Calculated properties

compound  case  method  remark  energy per atom relative to the bulk metal [eV]  Eb = (E_slab + n E_atom − E_cluster/slab)/n [eV]
Fe_6 supported on β-Si3N4 (10-10) with 4.5 NH2 per nm² and 4.5 NH per nm²  minimum-energy configuration found, non-reacted with the surface  r²SCAN+rVV10  this method missed its lab check  1.97  2.92